r2SCAN gives yttrium nickel germanide (YNiGe) (No. 62) a 4p-projected electron count per Ge site in the occupied bands of 3.2 and an occupied Ge 4p band center relative to the Fermi level of -2.79 eV.
r2SCAN gives thallium rhenium fluoride (Tl$_2$ReF$_6$) (No. 164) a 2p-projected electron count per F site in the occupied bands of 5.6 and an occupied F 2p band centre relative to the VBM of -5.07 eV.
r2SCAN gives intermetallic TiTaIrPt (No. 119) a 3d-projected electron count per Ti site in the occupied bands of 2.9, an occupied Ti 3d band center relative to the Fermi level of -2.11 eV, a 5d-projected electron count per Ta site in the occupied bands of 4.0, an occupied Ta 5d band center relative to the Fermi level of -2.95 eV, a 5d-projected electron count per Ir site in the occupied bands of 7.9 and an occupied Ir 5d band center relative to the Fermi level of -3.45 eV.
r2SCAN+rVV10 gives Ba4Bi2O (P21/m) a 5p-projected electron count per Ba site in the occupied bands of 5.9, an occupied Ba 5p band centre relative to the VBM of -13.38 eV, a 6s-projected electron count per Bi site in the occupied bands of 1.8, an occupied Bi 6s band centre relative to the VBM of -9.35 eV, a 6p-projected electron count per Bi site in the occupied bands of 4.8 and an occupied Bi 6p band centre relative to the VBM of -0.83 eV.
r2SCAN gives BaAg2Zn3 (Cmcm) a 5p-projected electron count per Ba site in the occupied bands of 6.0, an occupied Ba 5p band center relative to the Fermi level of -13.96 eV, a 4d-projected electron count per Ag site in the occupied bands of 9.9, an occupied Ag 4d band center relative to the Fermi level of -5.14 eV, a 3d-projected electron count per Zn site in the occupied bands of 10 and an occupied Zn 3d band center relative to the Fermi level of -7.49 eV.
r2SCAN+rVV10 gives intermetallic Ba$_2$NiCu (No. 160) a 5p-projected electron count per Ba site in the occupied bands of 6.0, an occupied Ba 5p band center relative to the Fermi level of -14.10 eV, a 3d-projected electron count per Ni site in the occupied bands of 9.1, an occupied Ni 3d band center relative to the Fermi level of -1.33 eV, a 3d-projected electron count per Cu site in the occupied bands of 9.8 and an occupied Cu 3d band center relative to the Fermi level of -3.08 eV.
r2SCAN+rVV10 predicts that PbBiS$_2$F (No. 129) has a 6s-projected electron count per Pb site in the occupied bands of 1.9, an occupied Pb 6s band centre relative to the VBM of -6.07 eV, a 6p-projected electron count per Pb site in the occupied bands of 0.9, an occupied Pb 6p band centre relative to the VBM of -3.51 eV, a 6s-projected electron count per Bi site in the occupied bands of 1.9 and an occupied Bi 6s band centre relative to the VBM of -10.16 eV.
r2SCAN gives intermetallic ScMgGa$_2$ (No. 123) a 3d-projected electron count per Sc site in the occupied bands of 2.1, an occupied Sc 3d band center relative to the Fermi level of -1.75 eV, a 4s-projected electron count per Ga site in the occupied bands of 1.3, an occupied Ga 4s band center relative to the Fermi level of -6.38 eV, a 4p-projected electron count per Ga site in the occupied bands of 2.6 and an occupied Ga 4p band center relative to the Fermi level of -2.81 eV.
r2SCAN gives intermetallic TaIr$_4$Al$_3$ (No. 123) a 5d-projected electron count per Ta site in the occupied bands of 3.9, an occupied Ta 5d band center relative to the Fermi level of -2.93 eV, a 5d-projected electron count per Ir site in the occupied bands of 8.1, an occupied Ir 5d band center relative to the Fermi level of -3.64 eV, a 3p-projected electron count per Al site in the occupied bands of 2.2 and an occupied Al 3p band center relative to the Fermi level of -5.19 eV.
r2SCAN gives intermetallic AgAuZn (No. 187) a 4d-projected electron count per Ag site in the occupied bands of 9.9, an occupied Ag 4d band center relative to the Fermi level of -4.79 eV, a 5d-projected electron count per Au site in the occupied bands of 9.8, an occupied Au 5d band center relative to the Fermi level of -4.76 eV, a 3d-projected electron count per Zn site in the occupied bands of 10 and an occupied Zn 3d band center relative to the Fermi level of -7.65 eV.
r2SCAN+rVV10 gives thallium sulfide (Tl$_2$S$_5$) (No. 19) a 6s-projected electron count per Tl site in the occupied bands of 1.9, an occupied Tl 6s band centre relative to the VBM of -4.27 eV, a 6p-projected electron count per Tl site in the occupied bands of 0.9, a 3p-projected electron count per S site in the occupied bands of 4.2 and an occupied S 3p band centre relative to the VBM of -3.40 eV.
r2SCAN+rVV10 gives (NH$_4$)$_2$SnCl$_6$ (No. 225) a 2p-projected electron count per N site in the occupied bands of 4.2, an occupied N 2p band centre relative to the VBM of -7.52 eV, a 1s-projected electron count per H site in the occupied bands of 0.4, an occupied H 1s band centre relative to the VBM of -7.52 eV, a 5s-projected electron count per Sn site in the occupied bands of 1.1 and an occupied Sn 5s band centre relative to the VBM of -7.89 eV.
r2SCAN+rVV10 predicts that C12H13NO6 (P-1) has a 2p-projected electron count per C site in the occupied bands of 2.5, an occupied C 2p band centre relative to the VBM of -5.57 eV, a 1s-projected electron count per H site in the occupied bands of 0.6, an occupied H 1s band centre relative to the VBM of -6.30 eV, a 2p-projected electron count per O site in the occupied bands of 4.6 and an occupied O 2p band centre relative to the VBM of -4.64 eV.
r2SCAN gives Tm(SeO$_3$)F (No. 14) a 2p-projected electron count per F site in the occupied bands of 5.6 and an occupied F 2p band centre relative to the VBM of -3.52 eV.
r2SCAN+rVV10 gives thallium americium selenide (Tl$_3$AmSe$_3$) (No. 11) a 6s-projected electron count per Tl site in the occupied bands of 1.8, an occupied Tl 6s band center relative to the Fermi level of -4.97 eV, a 6p-projected electron count per Tl site in the occupied bands of 1.0, a 6d-projected electron count per Am site in the occupied bands of 2.0, a 5f-projected electron count per Am site in the occupied bands of 6.5 and an occupied Am 5f band center relative to the Fermi level of -0.77 eV.
r2SCAN predicts that Ba5In4Ga (P4/mmm) has a 4s-projected electron count per Ga site in the occupied bands of 1.7, an occupied Ga 4s band center relative to the Fermi level of -5.61 eV, a 4p-projected electron count per Ga site in the occupied bands of 2.6 and an occupied Ga 4p band center relative to the Fermi level of -1.15 eV.
r2SCAN+U gives potassium cerium actinium oxide (K$_4$CeAc$_3$O$_8$) (No. 166) a 6d-projected electron count per Ac site in the occupied bands of 1.1, an occupied Ac 6d band centre relative to the VBM of -3.97 eV, a 5f-projected electron count per Ac site in the occupied bands of 0.4, an occupied Ac 5f band centre relative to the VBM of -3.40 eV, a 2p-projected electron count per O site in the occupied bands of 4.9 and an occupied O 2p band centre relative to the VBM of -3.54 eV.
r2SCAN predicts that Ti6Nb2Al (C2/m) has a 3d-projected electron count per Ti site in the occupied bands of 2.9, an occupied Ti 3d band center relative to the Fermi level of -1.28 eV, a 4d-projected electron count per Nb site in the occupied bands of 4.6, an occupied Nb 4d band center relative to the Fermi level of -1.71 eV, a 3p-projected electron count per Al site in the occupied bands of 2.5 and an occupied Al 3p band center relative to the Fermi level of -2.54 eV.
r2SCAN+U predicts that EuCo$_2$(AsO$_4$)$_2$ (No. 148) has a 5d-projected electron count per Eu site in the occupied bands of 0.6, an occupied Eu 5d band center relative to the Fermi level of -6.15 eV, a 4f-projected electron count per Eu site in the occupied bands of 6.9, an occupied Eu 4f band center relative to the Fermi level of -0.10 eV, a 3d-projected electron count per Co site in the occupied bands of 7.1 and an occupied Co 3d band center relative to the Fermi level of -5.52 eV.
r2SCAN+U predicts that Cs2CoSiO4 (Cmc21) has a 2p-projected electron count per O site in the occupied bands of 5.2 and an occupied O 2p band centre relative to the VBM of -2.77 eV.
r2SCAN gives scandium iron phosphide (ScFe$_4$P$_{12}$) (No. 204) a 3d-projected electron count per Sc site in the occupied bands of 1.8, an occupied Sc 3d band center relative to the Fermi level of -2.88 eV, a 3d-projected electron count per Fe site in the occupied bands of 7.1, an occupied Fe 3d band center relative to the Fermi level of -1.46 eV, a 3p-projected electron count per P site in the occupied bands of 3.4 and an occupied P 3p band center relative to the Fermi level of -3.98 eV.
r2SCAN gives zirconium indium carbide (Zr$_6$In$_2$C) (No. 123) a 4d-projected electron count per Zr site in the occupied bands of 3.0, an occupied Zr 4d band center relative to the Fermi level of -1.86 eV, a 5s-projected electron count per In site in the occupied bands of 1.1, an occupied In 5s band center relative to the Fermi level of -6.40 eV, a 5p-projected electron count per In site in the occupied bands of 2.5 and an occupied In 5p band center relative to the Fermi level of -2.39 eV.
r2SCAN predicts that NiCuAuZn (F-43m) has a 3d-projected electron count per Zn site in the occupied bands of 10 and an occupied Zn 3d band center relative to the Fermi level of -7.51 eV.
r2SCAN gives Sr2Pd4ZnAs3 (P-4m2) a 4p-projected electron count per As site in the occupied bands of 4.0 and an occupied As 4p band center relative to the Fermi level of -3.56 eV.